Relaxed structures from a DFT study of interstitial Ag at the perfect screw dislocation in ZnS (F-43m)

They can include metastable forms and reference structures, such as a clean host or a free molecule. Learned potentials proposed many of the starting structures, and made any amorphous part.

The defect in the dipole's cell (AgS288Zn288, charge -3), relaxed in r2SCAN:
577
Lattice="20.1315 -18.6379 1.9058 19.5898 18.6379 -1.9058 0 0 15.2456" pbc="T T T"
S 11.776 8.84 -0.821
Zn 27.187 9.752 -0.757
S 16.168 5.784 -0.593
S 22.783 5.858 -0.569
S 24.979 8.98 -0.614
Zn 13.961 9.645 -0.608
Zn 18.362 6.584 -0.533
S 18.363 8.917 -0.508
Zn 20.557 9.716 -0.506
S 13.97 11.967 -0.5
S 20.545 12.047 -0.367
Zn 16.145 12.78 -0.36
Zn 22.739 12.845 -0.423
S 22.691 15.173 -0.188
S 16.142 15.102 -0.083
Zn 18.308 15.917 -0.084
S 1.881 -0.372 0.17
Zn 4.064 0.431 0.216
Zn 37.195 0.374 0.262
Zn 11.907 -2.742 0.381
S 8.47 -0.35 0.406
S 35.017 -0.428 0.359
S 4.033 2.757 0.44
Zn 6.226 3.537 0.614
Zn 32.73 3.459 0.627
Zn 30.523 0.326 0.686
S 6.226 5.865 0.663
S 30.536 2.683 0.806
S 32.722 5.799 0.773
Zn 8.438 6.6 0.89
Zn 29.737 -5.909 0.99
Zn 28.3 6.621 0.999
Zn 9.792 -5.756 1.116
S 10.659 2.671 1.062
S 28.29 8.957 1.121
Zn 10.665 9.616 1.062
S 29.881 -3.64 1.218
S 28.346 -0.367 1.197
Zn 10.634 0.34 1.166
Zn 26.088 3.555 1.205
S 12.87 5.748 1.163
S 26.085 5.886 1.202
S 7.588 -6.551 1.307
Zn 12.871 3.416 1.278
Zn 15.064 6.542 1.308
Zn 21.668 6.622 1.338
S 15.069 8.872 1.307
Zn 23.865 9.75 1.306
S 9.798 -3.428 1.35
S 17.284 2.689 1.427
S 23.89 2.77 1.39
Zn 19.475 3.492 1.447
S 19.472 5.824 1.376
S 21.667 8.954 1.389
Zn 17.258 9.675 1.406
S 17.253 12.003 1.538
S 23.855 12.081 1.459
Zn 5.29 -2.659 1.641
S 15.124 -0.457 1.552
Zn 17.304 0.358 1.619
Zn 23.914 0.439 1.566
Zn 19.438 12.811 1.56
S 21.73 -0.367 1.669
Zn 31.908 -2.778 1.802
S 19.402 15.136 1.802
Zn 21.582 15.945 1.753
S 19.659 -3.499 2.021
Zn 15.237 -2.762 2.045
Zn 21.844 -2.685 2.014
S 5.167 -0.351 2.106
S 38.316 -0.401 2.139
Zn 0.777 0.402 2.101
S 26.318 -3.461 2.199
Zn 19.762 -15.141 2.319
S 17.523 -6.628 2.331
S 24.135 -6.565 2.346
Zn 19.713 -5.825 2.267
S 13.072 -3.557 2.29
Zn 33.855 0.328 2.311
Zn 7.346 0.445 2.314
S 17.572 -15.934 2.368
S 19.753 -12.81 2.422
Zn 21.948 -12.016 2.435
S 21.947 -9.684 2.416
Zn 17.53 -8.957 2.435
Zn 15.333 -12.074 2.523
Zn 24.148 -8.897 2.485
Zn 13.1 -5.869 2.537
Zn 26.342 -5.805 2.46
S 31.683 -0.492 2.505
S 33.841 2.67 2.505
S 7.336 2.766 2.531
S 15.335 -9.742 2.567
S 28.569 -9.707 2.692
Zn 29.408 3.461 2.743
Zn 31.603 6.578 2.704
S 9.547 5.802 2.827
Zn 10.904 -8.912 2.852
Zn 28.504 -3.138 2.882
Zn 9.543 3.467 2.924
S 29.401 5.807 2.872
S 30.821 -6.715 2.954
S 10.9 -6.58 2.975
Zn 11.761 6.529 3.047
S 11.769 8.853 2.995
Zn 27.227 0.357 3.142
S 27.204 2.716 3.062
Zn 24.97 6.66 3.112
Zn 27.185 9.752 3.052
Zn 6.47 -5.775 3.245
S 11.804 -0.519 3.212
S 13.978 2.64 3.214
S 16.172 5.776 3.228
S 22.773 5.866 3.24
S 24.974 8.988 3.195
Zn 13.962 9.637 3.208
Zn 32.986 -5.904 3.312
Zn 16.17 3.441 3.322
Zn 22.77 3.534 3.285
Zn 18.364 6.577 3.284
S 18.367 8.91 3.31
Zn 20.559 9.712 3.309
S 13.965 11.961 3.319
Zn 8.59 -2.615 3.402
Zn 13.981 0.298 3.419
S 20.58 2.733 3.364
S 20.549 12.042 3.449
Zn 22.741 12.844 3.391
S 6.415 -3.442 3.5
S 25.016 -0.355 3.479
Zn 20.599 0.405 3.543
Zn 16.143 12.773 3.455
S 18.42 -0.411 3.551
S 22.696 15.172 3.629
S 33.016 -3.59 3.663
Zn 35.163 -2.754 3.75
S 16.112 15.095 3.736
Zn 18.284 15.909 3.732
Zn 18.51 -2.729 3.884
S 16.343 -3.547 3.967
S 22.938 -3.469 3.954
Zn 25.119 -2.651 3.991
S 1.883 -0.374 3.986
Zn 4.065 0.43 4.03
Zn 37.186 0.363 4.073
S 20.87 -15.908 4.213
S 20.819 -6.596 4.189
Zn 16.399 -5.868 4.229
Zn 23.014 -5.795 4.226
Zn 11.909 -2.745 4.194
S 35.004 -0.442 4.17
S 8.471 -0.349 4.218
Zn 16.444 -15.18 4.293
Zn 23.061 -15.113 4.257
S 23.053 -12.783 4.344
Zn 18.636 -12.055 4.334
S 18.638 -9.723 4.34
Zn 20.833 -8.926 4.314
S 4.034 2.755 4.253
S 16.441 -12.846 4.414
S 25.25 -9.671 4.413
S 14.212 -6.654 4.431
S 27.459 -6.584 4.425
Zn 32.713 3.44 4.438
Zn 6.227 3.535 4.426
Zn 25.252 -12.001 4.462
Zn 14.213 -8.979 4.485
Zn 30.487 0.314 4.505
S 6.227 5.862 4.475
Zn 27.462 -8.916 4.571
S 30.512 2.663 4.618
S 32.709 5.782 4.584
S 12.008 -9.723 4.726
Zn 8.44 6.595 4.704
Zn 29.695 -5.929 4.809
S 29.721 -3.606 4.796
Zn 28.295 6.613 4.8
Zn 9.791 -5.757 4.927
S 10.659 2.675 4.875
Zn 26.078 3.542 4.949
S 28.287 8.951 4.928
Zn 10.651 9.652 4.866
Zn 10.636 0.343 4.979
S 12.867 5.759 4.979
S 26.08 5.875 4.987
S 7.587 -6.551 5.118
S 28.312 -0.45 5.074
Zn 12.87 3.423 5.092
Zn 15.064 6.543 5.124
S 15.068 8.873 5.124
Zn 23.866 9.75 5.121
S 9.799 -3.429 5.161
S 17.287 2.682 5.246
S 23.879 2.768 5.182
S 19.475 5.818 5.193
Zn 21.668 6.619 5.156
S 21.67 8.951 5.204
Zn 17.259 9.673 5.22
Zn 19.478 3.485 5.27
S 23.858 12.08 5.273
S 15.129 -0.463 5.37
Zn 17.31 0.35 5.442
Zn 23.879 0.442 5.353
S 17.25 12.001 5.353
Zn 19.435 12.808 5.372
Zn 31.83 -2.765 5.544
Zn 5.293 -2.658 5.455
S 21.697 -0.37 5.463
S 19.394 15.133 5.612
Zn 21.576 15.943 5.564
S 19.588 -3.517 5.812
Zn 21.748 -2.689 5.78
S 26.245 -3.446 5.941
Zn 15.242 -2.768 5.863
S 5.169 -0.351 5.92
Zn 0.767 0.396 5.913
S 38.305 -0.408 5.953
Zn 19.754 -15.149 6.13
S 17.503 -6.642 6.14
Zn 19.69 -5.839 6.076
S 13.074 -3.561 6.104
Zn 33.837 0.316 6.116
Zn 7.348 0.447 6.127
S 17.563 -15.945 6.179
S 19.747 -12.818 6.234
Zn 21.943 -12.022 6.247
S 21.941 -9.691 6.228
Zn 17.517 -8.969 6.246
S 24.124 -6.565 6.158
Zn 15.32 -12.086 6.334
Zn 24.142 -8.897 6.302
Zn 13.099 -5.873 6.349
Zn 26.327 -5.775 6.28
S 31.655 -0.502 6.308
S 33.828 2.659 6.315
S 7.338 2.769 6.344
S 15.322 -9.754 6.378
Zn 28.397 -2.621 6.366
S 28.569 -9.713 6.508
Zn 31.604 6.584 6.515
Zn 29.401 3.483 6.554
S 9.548 5.81 6.643
Zn 10.901 -8.918 6.661
S 30.792 -6.667 6.749
Zn 9.545 3.474 6.738
S 29.4 5.825 6.68
S 10.899 -6.585 6.785
S 27.174 2.809 6.843
S 11.757 8.889 6.799
Zn 27.141 0.496 6.901
Zn 11.756 6.558 6.856
Zn 24.979 6.645 6.914
Zn 27.186 9.75 6.861
S 11.807 -0.519 7.025
S 13.98 2.64 7.024
S 16.174 5.776 7.041
S 24.978 8.978 7.003
Zn 13.955 9.659 7.016
Zn 32.974 -5.883 7.115
Zn 6.472 -5.775 7.057
Zn 16.173 3.441 7.136
Zn 22.785 3.523 7.102
S 22.78 5.856 7.052
Zn 18.367 6.577 7.098
S 18.369 8.909 7.123
Zn 20.561 9.711 7.122
S 13.946 11.983 7.125
Zn 8.595 -2.615 7.214
Zn 13.984 0.299 7.233
S 20.592 2.724 7.181
Zn 22.743 12.844 7.202
S 6.419 -3.442 7.312
S 24.966 -0.339 7.257
S 20.551 12.041 7.26
Zn 16.131 12.777 7.263
S 32.925 -3.575 7.439
S 18.435 -0.415 7.374
Zn 20.621 0.393 7.375
S 22.697 15.171 7.437
S 16.089 15.1 7.526
Zn 18.266 15.908 7.535
Zn 35.092 -2.766 7.554
S 22.794 -3.491 7.708
Zn 18.523 -2.734 7.719
Zn 24.937 -2.658 7.66
S 16.35 -3.548 7.788
S 1.881 -0.375 7.797
Zn 4.063 0.431 7.841
Zn 37.165 0.353 7.884
S 20.866 -15.914 8.024
S 20.792 -6.612 7.997
Zn 16.399 -5.868 8.044
Zn 22.986 -5.806 8.033
Zn 11.914 -2.744 8.008
S 34.979 -0.449 7.98
S 8.473 -0.348 8.03
Zn 16.433 -15.191 8.103
Zn 23.057 -15.118 8.068
Zn 18.627 -12.065 8.145
Zn 20.819 -8.938 8.125
S 4.034 2.756 8.065
S 16.432 -12.856 8.224
S 23.051 -12.788 8.155
S 18.625 -9.734 8.15
S 25.249 -9.675 8.223
S 14.211 -6.653 8.244
S 27.448 -6.583 8.213
Zn 6.227 3.541 8.238
Zn 32.716 3.454 8.249
Zn 25.251 -12.003 8.272
Zn 14.213 -8.978 8.297
S 29.616 -3.454 8.329
Zn 30.443 0.352 8.308
S 6.23 5.869 8.287
Zn 27.46 -8.909 8.381
S 30.513 2.699 8.425
S 32.713 5.794 8.395
S 12.008 -9.719 8.537
Zn 8.442 6.615 8.517
Zn 29.63 -5.762 8.553
Zn 28.298 6.625 8.615
Zn 9.793 -5.757 8.737
S 10.661 2.677 8.686
S 28.291 8.961 8.74
Zn 10.637 9.734 8.657
S 28.238 -0.272 8.757
Zn 10.638 0.345 8.789
Zn 26.084 3.558 8.786
S 12.868 5.764 8.777
S 26.084 5.889 8.804
S 7.589 -6.553 8.928
Zn 12.871 3.429 8.898
Zn 15.063 6.553 8.931
S 15.066 8.884 8.927
Zn 23.87 9.746 8.929
S 9.804 -3.429 8.973
S 23.894 2.761 9.003
S 19.48 5.818 9.005
Zn 21.675 6.617 8.967
S 21.673 8.949 9.016
Zn 17.257 9.679 9.028
S 17.293 2.683 9.058
Zn 19.485 3.484 9.082
S 23.86 12.077 9.083
S 15.135 -0.461 9.183
Zn 23.925 0.428 9.194
S 17.249 12.007 9.155
Zn 19.435 12.81 9.179
Zn 5.294 -2.658 9.265
Zn 31.659 -2.736 9.329
S 21.734 -0.376 9.296
Zn 17.318 0.351 9.258
S 19.394 15.136 9.409
Zn 21.576 15.944 9.37
S 25.955 -3.547 9.532
S 19.622 -3.51 9.648
Zn 21.803 -2.698 9.646
Zn 15.25 -2.765 9.682
S 5.169 -0.351 9.73
Zn 0.763 0.395 9.723
Zn 28.053 -2.515 9.761
S 38.3 -0.408 9.759
Zn 19.747 -15.157 9.941
Zn 19.696 -5.834 9.894
S 13.081 -3.556 9.919
Zn 33.813 0.322 9.923
Zn 7.348 0.448 9.937
S 17.556 -15.952 9.987
S 19.74 -12.826 10.044
S 21.926 -9.706 10.038
S 17.508 -6.637 9.955
S 24.084 -6.604 9.963
Zn 26.284 -5.798 10.047
Zn 15.325 -12.08 10.146
Zn 21.936 -12.034 10.058
Zn 17.52 -8.965 10.059
Zn 24.125 -8.921 10.113
S 31.617 -0.464 10.108
S 33.834 2.67 10.123
S 15.326 -9.749 10.19
Zn 13.103 -5.869 10.162
S 7.338 2.77 10.154
S 28.57 -9.69 10.319
Zn 31.613 6.598 10.327
Zn 29.413 3.505 10.375
Zn 10.905 -8.911 10.473
S 30.752 -6.568 10.513
Zn 9.544 3.478 10.546
S 9.548 5.813 10.451
S 29.409 5.846 10.494
S 10.902 -6.579 10.597
Zn 11.757 6.565 10.649
S 11.756 8.894 10.574
S 27.195 2.823 10.67
Zn 24.982 6.653 10.731
Zn 27.189 9.754 10.675
S 11.808 -0.517 10.834
Zn 27.244 0.482 10.764
S 13.981 2.644 10.83
S 16.173 5.781 10.847
S 24.98 8.984 10.817
Zn 13.947 9.678 10.814
Zn 6.473 -5.776 10.867
Zn 32.947 -5.828 10.917
Zn 16.173 3.446 10.943
Zn 22.794 3.524 10.914
S 22.785 5.858 10.865
Zn 18.367 6.581 10.906
S 18.367 8.913 10.931
Zn 20.561 9.713 10.931
S 13.947 12.005 10.909
Zn 8.595 -2.615 11.025
Zn 13.984 0.303 11.041
S 20.599 2.725 10.995
Zn 22.742 12.842 11.012
S 6.419 -3.442 11.122
S 25.055 -0.34 11.09
S 20.549 12.043 11.069
Zn 16.132 12.793 11.063
S 32.887 -3.517 11.203
S 18.446 -0.411 11.189
Zn 20.634 0.394 11.189
S 22.694 15.171 11.245
Zn 35.071 -2.747 11.339
S 16.101 15.118 11.307
Zn 18.278 15.918 11.332
Zn 18.544 -2.729 11.545
Zn 25.139 -2.666 11.495
S 16.368 -3.54 11.606
S 22.919 -3.466 11.568
S 1.88 -0.374 11.605
Zn 4.063 0.43 11.651
Zn 37.169 0.363 11.69
S 20.865 -15.913 11.834
S 20.811 -6.598 11.813
Zn 23.008 -5.786 11.846
Zn 11.914 -2.742 11.819
S 34.982 -0.431 11.779
S 8.472 -0.349 11.84
Zn 16.438 -15.185 11.913
Zn 23.056 -15.115 11.879
Zn 20.829 -8.926 11.936
Zn 16.408 -5.861 11.858
S 4.033 2.756 11.875
S 16.44 -12.849 12.035
S 23.053 -12.785 11.966
Zn 18.634 -12.057 11.956
S 18.635 -9.726 11.962
S 25.254 -9.668 12.034
S 27.459 -6.547 12.005
Zn 28.416 -2.361 11.998
Zn 6.226 3.537 12.049
Zn 25.254 -11.996 12.085
Zn 14.221 -8.969 12.109
S 14.22 -6.644 12.057
Zn 30.565 0.41 12.135
Zn 32.752 3.489 12.061
S 6.226 5.865 12.098
Zn 27.46 -8.874 12.188
S 30.556 2.751 12.241
S 32.732 5.823 12.207
S 12.015 -9.706 12.349
Zn 8.436 6.608 12.326
Zn 29.687 -5.836 12.443
Zn 28.304 6.629 12.431
Zn 9.795 -5.755 12.549
S 10.659 2.677 12.494
Zn 10.671 9.618 12.497
Zn 10.636 0.346 12.598
Zn 26.094 3.565 12.6
S 12.864 5.766 12.579
S 26.088 5.897 12.622
S 28.294 8.965 12.554
S 7.591 -6.55 12.741
S 28.359 -0.088 12.706
Zn 12.869 3.431 12.703
Zn 15.058 6.558 12.735
S 15.06 8.89 12.726
Zn 23.87 9.746 12.744
S 9.804 -3.427 12.785
S 23.904 2.764 12.815
S 19.479 5.822 12.814
Zn 21.675 6.618 12.777
S 21.672 8.951 12.826
Zn 17.252 9.686 12.833
S 17.292 2.688 12.866
Zn 19.484 3.488 12.889
S 23.858 12.077 12.895
S 15.134 -0.456 12.991
Zn 23.948 0.429 12.985
S 17.245 12.015 12.96
Zn 19.433 12.815 12.988
S 29.866 -3.693 13.113
Zn 5.292 -2.66 13.074
S 21.755 -0.37 13.109
Zn 17.316 0.357 13.063
S 19.393 15.142 13.217
Zn 21.577 15.946 13.179
Zn 31.903 -2.766 13.266
S 19.668 -3.497 13.468
S 26.238 -3.43 13.469
Zn 15.25 -2.761 13.49
Zn 21.86 -2.691 13.464
S 5.168 -0.352 13.54
Zn 0.768 0.402 13.532
S 38.305 -0.4 13.565
Zn 19.713 -5.822 13.706
S 13.082 -3.553 13.729
Zn 33.867 0.344 13.747
Zn 7.346 0.445 13.748
S 17.563 -15.942 13.798
Zn 19.754 -15.146 13.751
S 21.947 -9.684 13.848
S 17.524 -6.624 13.768
S 24.141 -6.557 13.772
S 19.751 -12.814 13.855
Zn 21.946 -12.016 13.868
Zn 17.533 -8.952 13.87
Zn 24.147 -8.884 13.919
Zn 26.35 -5.73 13.86
S 31.701 -0.467 13.932
S 33.854 2.687 13.938
Zn 15.342 -12.062 13.957
S 15.338 -9.733 14.001
Zn 13.105 -5.865 13.974
S 7.336 2.766 13.965
S 28.57 -9.701 14.126
Zn 31.617 6.601 14.141
Zn 29.43 3.504 14.192
Zn 10.908 -8.907 14.286
S 9.546 5.802 14.261
S 29.414 5.846 14.31
S 30.833 -6.727 14.381
S 10.904 -6.575 14.41
Zn 9.543 3.469 14.358
S 27.194 2.865 14.512
Zn 11.764 6.52 14.477
S 11.803 -0.517 14.643
S 13.976 2.646 14.639
Zn 24.983 6.646 14.551
Zn 32.98 -5.875 14.745
Zn 6.472 -5.777 14.679
Zn 27.224 0.557 14.662
Zn 16.167 3.449 14.749
Zn 22.794 3.524 14.722
Zn 8.59 -2.616 14.836
Ag 28.243 -2.455 14.845
Zn 13.978 0.304 14.847
S 20.597 2.731 14.802
S 6.415 -3.443 14.933
S 25.046 -0.305 14.924
S 18.443 -0.406 14.993
Zn 20.63 0.401 14.986
S 33.06 -3.567 15.107
Zn 35.192 -2.74 15.179
Zn 18.545 -2.724 15.342
Zn 25.19 -2.617 15.338
S 16.37 -3.537 15.412
S 22.996 -3.45 15.407
S 20.869 -15.907 15.645
S 20.836 -6.583 15.624
Zn 16.455 -15.171 15.727
Zn 23.06 -15.11 15.689
Zn 20.842 -8.915 15.746
Zn 16.41 -5.858 15.668
Zn 23.036 -5.782 15.651
S 16.45 -12.836 15.848
S 23.056 -12.779 15.777
Zn 18.644 -12.047 15.768
S 18.646 -9.715 15.774
S 25.26 -9.66 15.843
S 27.479 -6.547 15.835
Zn 25.256 -11.991 15.894
Zn 14.224 -8.967 15.921
S 14.222 -6.642 15.868
Zn 27.47 -8.879 15.994
S 12.018 -9.704 16.162
